Crystal & System & Method & Remark & Isotropic hyperfine interaction constant of the ¹⁷O nucleus [MHz] & Principal ¹⁷O hyperfine coupling constant of smallest magnitude [MHz] & Principal value of A(¹⁷O) with the second-largest magnitude [MHz] & Principal value of A(¹⁷O) with the largest magnitude [MHz] \\
\hline
InGaZnO$_{4}$ (amorphous, low density, 5.53 g/cm³) & O atom (neighbours In at 2.05 Å (which has 4 O), In at 2.21 Å (5 O), In at 2.22 Å (5 O); 3.24 Å from the defect) at an O vacancy (charge +1; the missing O was bonded to 1 In, 1 Ga and 1 Zn; nearest metals Ga at 1.9 Å, In at 2.1 Å, Zn at 2.7 Å, Zn at 2.8 Å and Zn at 3.4 Å) & HSE06 on r2SCAN geometries & not checked against measurements; a learned potential made the glass; it may ionize in a larger cell; this form is never the stable one in HSE06 & -39.1 & -28.2 & -28.6 & -60.4 \\